First-principles data

CsBrF2 in Pnnm, orthorhombic, (010) biaxial strain, ε = +1% by r²SCAN -> maximum distance from F to its first-shell neighbors 1.974 Å, perpendicular strain ε⊥ along the (010) normal -0.801 %
Ca5B3O9F in Cm, monoclinic, P = 4 GPa by r²SCAN -> maximum distance from F to its first-shell neighbors 2.401 Å, volumetric change -3.759 %
BrF5 (bromine(V) fluoride) in Cmc21, orthorhombic, P = 1.5 GPa by r²SCAN+D3(BJ) -> maximum distance from F to its first-shell neighbors 1.833 Å, volumetric change -8.370 %
SeOF2 (seleninyl difluoride) in P21/m, monoclinic, P = 3 GPa by HSE06+D3 -> maximum distance from F to its first-shell neighbors 1.757 Å, volumetric change -17.23 %
F (elemental fluorine) in C2/m, monoclinic by r²SCAN+D3(BJ) (remark: doubtful) -> maximum distance from F to its first-shell neighbors 1.399 Å